Calculated properties

With PET-MAD-S 1.6 (machine-learned potential), we obtain for MoScN2 [#25] a softest optical mode frequency at q = 0 (negative if unstable) of 223.1 cm^-1. With rVV10, we obtain for C6H12N2PdS4 [#2] (-1% (100) biaxial strain) (remark: doubtful) an effective mass of electrons of 6.13 m₀. Calculations on Al3Co4V [#123] with r²SCAN yield a magnetic moment per atom of 0.32 μB/atom. Calculations on VPt3Se6Te2 [P3m1] (+1% uniaxial strain along [11-20]) with SCAN+rVV10 yield a magnetic moment per atom of 0.14 μB/atom. With HSE, we obtain for Cu2Pt5Zr [#139] a softest optical mode frequency at q = 0 (negative if unstable) of 92.87 cm^-1. With r²SCAN, we obtain for AgCu3Ni6Ca2 [#44] (uniaxial strain ε = +0.75% along [001]) a cell length a of 4.944 angstrom, a unit-cell parameter b of 8.078 angstrom, a length of lattice vector c of 8.653 angstrom, a density ρ of 7.023 g/cm³, a ⟨d_NN⟩ of 2.500 angstrom and a shortest Ca–neighbor distance in the first coordination shell of 2.824 angstrom. Calculations on SnNb3O8 [#3] with PET-OMat-S (machine-learned potential) yield an arithmetic mean of the Voigt and Reuss shear moduli of 40.44 GPa, a VRH-averaged elastic modulus E of 104.9 GPa, a VRH Poisson's ratio of 0.297, a v_L (polycrystal) of 5.067 km s⁻¹, a polycrystalline shear wave velocity of 2.721 km s⁻¹ and a Debye characteristic temperature from elastic data of 381.7 K. Calculations on YCaSe2 [#194] with r²SCAN yield a mean atomic volume of 25.1 Å^3/atom. Calculations on Al2NP [#160] (+0.8% (10-10) biaxial strain) with PET-MAD-S 1.6+D3(BJ) (machine-learned potential) yield a mean atomic volume of 14.9 Å^3/atom. Calculations on PbSn2Se3 [P-3m1] with HSE yield a calculated electronic band gap of 0.00 eV. With mBEEF, we obtain for Pd3PtP [#12] a mean atomic volume of 14.7 Å^3/atom. With HISS, we obtain for SnNd2LaO [#123] (+2% biaxial strain in (001), no Poisson relaxation) (remark: doubtful: the cells may be in different spin or electronic states, so their differences needn't come from the stated change) a largest local spin magnetic moment μ_spin of 3.094 μB. Calculations on Ni2PdRuB2 [#42] (-1.6% (010) biaxial strain) with SevenNet-0 (machine-learned potential) yield a mean atomic volume of 10.3 Å^3/atom. Calculations on In2PdAu2Ag [#156] with MACE-MPA-0 (machine-learned potential) yield a formation energy from the elements of -0.20 eV/atom. Calculations on PbCoGdSi2 [#40] with HSE (remark: doubtful: it includes the strain energy of another functional's geometry) yield a ΔE vs. I4mm order of -35.38 meV atom⁻¹. With r2SCAN+rVV10, we obtain for O1-NiO2 [P-3m1] (+0.8% uniaxial strain along [1-100]) (remark: doubtful) a harmonic mean of the directional hole effective masses of 3.207 m₀. With PET-OMAD-S (machine-learned potential), we obtain for SnGeSe2 [C2] a formation energy from the elements of -0.33 eV/atom. With HSE, we obtain for In2Ti6N [#164] a mean atomic volume of 16.1 Å^3/atom. With GGA-PBEsol, we obtain for Pd7Fe [#225] a calculated electronic band gap of 0.00 eV. Calculations on copper aluminum ditelluride (CuAlTe2) [#122] (uniaxial strain ε = +1.6% along [100]) with r²SCAN yield an E(ε) − E(0) of 1.042 meV atom⁻¹ and a uniaxial normal stress (compression negative) of 0.940 GPa. Calculations on Ni4CuPt3 [#25] with AM05 yield a magnetic moment per atom of 0.43 μB/atom. Calculations on In2CO [R-3m] (+1.6% biaxial strain in the (0001) plane) with r²SCAN yield an ε_⊥ (normal to the (0001) plane) of -1.001 %. With r2SCAN+rVV10, we obtain for CF2OS [#14] (-1.5% (010) biaxial strain) (remark: doubtful) a harmonic mean of the directional hole effective masses of 3.132 m₀. With SevenNet-l3i5 (machine-learned potential), we obtain for delafossite silver aluminate [#166] (under uniaxial strain of +1.5% in the [11-20] direction, other dimensions fixed) an E(ε) − E(0) of 2.120 meV atom⁻¹ and a uniaxial normal stress (compression negative) of 3.893 GPa.